First-principles data

| Formula | Space group | Theory | Refractive index at long wavelengths | Electronic permittivity | Refractive index at 589 nm | Birefringence at long wavelengths | Birefringence at 589 nm | Abbe number |
|---|---|---|---|---|---|---|---|---|
| Mn<sub>2</sub>VBr<sub>6</sub> | C2/m | r²SCAN+U+rVV10 shifted to the HSE06 gap | 1.96 | 3.84 | 2.01 | 0.057 | 0.067 | 28 |
| K<sub>3</sub>InV<sub>2</sub>O<sub>8</sub> | P-3m1 | r²SCAN shifted to the HSE06 gap | 1.84 | 3.38 | 1.88 | 0.075 | 0.080 | 30 |